First-principles data

At the LAK level, YSc3In2P6 (C2/m) shows a N(E) within ~0.4 eV of EF of 0.085 states/eV per atom.
According to PBEsol, Li7Mg (P-6m2) has a N(E) within ~0.4 eV of EF of 0.452 states/eV per atom.
At the PBEsol level, Sb substituting for Nb in TaNbW2C4 (P3m1) (1 in 4) shows a N(E) within ~0.4 eV of EF of 0.391 states/eV per atom.
At the r2SCAN level, CoNiSi4 (Imma) shows a N(E) within ~0.4 eV of EF of 0.176 states/eV per atom.
At the r2SCAN level, germanium incorporated on the arsenic sublattice (Ge_{As}) (site 1 of 2) in beta-Pd2As (x_Ge = 16.7%) shows a N(E) within ~0.4 eV of EF of 0.460 states/eV per atom.
According to PBE, a neutral carbon vacancy (V_{C}) in lanthanum nickel borocarbide (I4/mmm) (calculated in a cell of 30 atoms) has a N(E) within ~0.4 eV of EF of 0.437 states/eV per atom.
At the PBE level, zinc incorporated on the palladium sublattice (Zn_{Pd}) in iron palladium (R-3m) (1 of 16 replaced) shows a N(E) within ~0.4 eV of EF of 0.959 states/eV per atom, a spin polarisation near the Fermi level of -64.15 %, a net spin magnetisation per cell of 49.63 μ_B and a largest single-site spin moment (m_max) of 2.905 μ_B.
According to PBEsol, a neutral Li vacancy in LiZn (P4/mmm) (32-atom cell) has a N(E) within ~0.4 eV of EF of 0.315 states/eV per atom.
At the SCAN level, HfNbN2 (P-6m2) shows a N(E) within ~0.4 eV of EF of 0.344 states/eV per atom.
At the r2SCAN level, TiMoSi4 (P2/c) shows a N(E) within ~0.4 eV of EF of 0.371 states/eV per atom.
According to PBE, Al substituting for Cr in HfZrCrN3 (P3m1) (1 in 6) has a N(E) within ~0.4 eV of EF of 0.301 states/eV per atom, a spin polarisation near the Fermi level of -1.91 % and a largest single-site spin moment (m_max) of 1.936 μ_B.
At the rev-vdW-DF2 level, Sb substituting for Fe in CdI2-type FeBr2 (P-3m1) (11.1% Sb) shows a N(E) within ~0.4 eV of EF of 0.575 states/eV per atom, a spin polarisation near the Fermi level of -99.37 %, a net spin magnetisation per cell of 31 μ_B and a largest single-site spin moment (m_max) of 3.383 μ_B.
According to AM05, Zr3NbTi4Si8 (Pmm2) has a N(E) within ~0.4 eV of EF of 0.583 states/eV per atom.
According to PBE, a neutral silicon vacancy (V_{Si}) in ordered NiGe0.5Si0.5 (Pmm2) (calculated in a cell of 32 atoms) has a N(E) within ~0.4 eV of EF of 0.505 states/eV per atom.
According to SCAN, β-LuAlB4 (remark: doubtful) has a N(E) within ~0.4 eV of EF of 0.112 states/eV per atom.
According to PBEsol, tantalum incorporated on the molybdenum sublattice (Ta_{Mo}) in ReMoO6 (P4mm) (1 of 4 replaced) has a N(E) within ~0.4 eV of EF of 0.153 states/eV per atom.
At the PBE+D3(BJ) level, indium incorporated on the tin sublattice (In_{Sn}) in a sheet of tin monoxide (x_In = 5.56%) (remark: doubtful) shows a N(E) within ~0.4 eV of EF of 0.088 states/eV per atom.
According to PBE, Zr2NbC3 (Immm) has a N(E) within ~0.4 eV of EF of 0.268 states/eV per atom, a directionally averaged bare plasma frequency of 5.068 eV, a direction-averaged resistivity scaling figure of merit (ρ0λ) of 12.75 10⁻¹⁶ Ω m² and a formation energy referenced to the Fm-3m phases of ZrC and NbC of -12.47 meV/atom.
According to PBEsol, a sheet of LaTe3 has a N(E) within ~0.4 eV of EF of 0.723 states/eV per atom.
At the PBEsol level, a neutral titanium vacancy (V_{Ti}) (site 4 of 5) in Hf2Ti5IrSi8 (Pm) (calculated in a cell of 32 atoms) shows a N(E) within ~0.4 eV of EF of 0.449 states/eV per atom.
At the PBE level, an isolated sheet of ZrSnSSe3 shows a N(E) within ~0.4 eV of EF of 0.175 states/eV per atom.
According to rev-vdW-DF2, Al substituting for Cr in Cr2SiTe6 (P-3m1) (12.5% Al) has a N(E) within ~0.4 eV of EF of 0.547 states/eV per atom, a spin polarisation near the Fermi level of 30.31 %, a net spin magnetisation per cell of 16.66 μ_B and a largest single-site spin moment (m_max) of 2.719 μ_B.
At the TPSS level, gallium incorporated on the germanium sublattice (Ga_{Ge}) (next to 1 Mo, 5 Si and 4 W) in ordered W0.5Mo0.5GeSi (P4mm) (x_Ga = 25%) shows a N(E) within ~0.4 eV of EF of 0.249 states/eV per atom.
At the PBE level, a neutral C vacancy in Nb2C (Pnma) (24-atom cell) shows a N(E) within ~0.4 eV of EF of 0.605 states/eV per atom.
At the PBE level, NaAlSi (Cmme) (with -1% equibiaxial strain applied parallel to (110)) shows a N(E) within ~0.4 eV of EF of 0.145 states/eV per atom.
At the PBE level, a neutral germanium vacancy (V_{Ge}) (3-fold site) in ordered Sn0.5Si1.5GeC (P3m1) (calculated in a cell of 32 atoms) shows a N(E) within ~0.4 eV of EF of 0.178 states/eV per atom.
At the PBEsol level, Ni6In2BiSb (P2) shows a N(E) within ~0.4 eV of EF of 0.589 states/eV per atom.
According to PBEsol, a neutral carbon vacancy (Vac_{C}) (next to 5 Ta and 1 V) in Ta2VC3 (I4/mmm) (calculated in a cell of 30 atoms) has a N(E) within ~0.4 eV of EF of 0.459 states/eV per atom.
According to r2SCAN, Hf6ZrInN8 (I4/mmm) has a N(E) within ~0.4 eV of EF of 0.290 states/eV per atom.
At the r2SCAN level, ScTaCo2 (P4/mmm) shows a N(E) within ~0.4 eV of EF of 0.504 states/eV per atom, a spin polarisation near the Fermi level of 70.70 % and a largest single-site spin moment (m_max) of 1.398 μ_B.
At the LDA level, Sc6In2CN (Fm-3m) shows a N(E) within ~0.4 eV of EF of 0.350 states/eV per atom.
At the LDA level, bismuth incorporated on the tin sublattice (Bi_{Sn}) in CdSnSb2 (R3m) (1 of 7 replaced) shows a N(E) within ~0.4 eV of EF of 0.267 states/eV per atom.